We ran DFT-PBEsol on GaInN2 (space group P3m1, #156) (ε = +2.4% along [0001], all other strain components zero) and found that its mean nearest-neighbour distance is 2.012 angstrom, its min. N–1NN distance is 1.947 angstrom and its longest N bond length in the first coordination shell is 2.204 angstrom.

We ran DFT-PBEsol on CdZn3O4 (space group P3m1) (on the lattice of MgZn3O4) and found that its mean nearest-neighbour distance is 1.944 angstrom and its average Cd-site bond length (4 nearest neighbors) is 2.109 angstrom.

When Se4SnV (space group P-3m1, #164) (same cell size and shape as TaSnSe4) is calculated with PBE+D3(BJ), the mean nearest-neighbour distance is 2.619 angstrom and the average V-site bond length (6 nearest neighbors) is 2.552 angstrom.

We ran DFT-PBEsol on a 2D sheet of Hf4MoSe10 and found that its mean nearest-neighbour distance is 2.613 angstrom, its vertical distance between the top and bottom atoms is 3.318 angstrom, its unit-cell edge length a is 3.589 angstrom, its unit-cell parameter b is 31.15 angstrom and its average Mo-site bond length (6 nearest neighbors) is 2.582 angstrom.

When NbO4W (space group P2_1/c, #14) (sheared by +3% between the [010] and [001] axes) is calculated with DFT-PBE, the mean nearest-neighbour distance is 2.034 angstrom, the min. Nb–1NN distance is 2.065 angstrom and the longest Nb bond length in the first coordination shell is 2.125 angstrom.

When AsGaInP (space group P3m1, #156) (+1% (11-20) biaxial strain, out-of-plane dimension fixed) is calculated with DFT-PBEsol, the mean nearest-neighbour distance is 2.446 angstrom, the min. As–1NN distance is 2.495 angstrom and the longest As bond length in the first coordination shell is 2.658 angstrom.

When Cd2HgS4Zn (space group P3m1, #156) (ε = -3% along [11-20], all other strain components zero) is calculated with DFT-PBEsol, the mean nearest-neighbour distance is 2.428 angstrom, the min. Cd–1NN distance is 2.483 angstrom and the longest Cd bond length in the first coordination shell is 2.500 angstrom.

When FeMnNi9Pt (space group Amm2, #38) (ε = +4.5% along [100], all other strain components zero) is calculated with DFT-PBEsol, the mean nearest-neighbour distance is 2.463 angstrom, the min. Ni–1NN distance is 2.435 angstrom and the longest Ni bond length in the first coordination shell is 2.591 angstrom.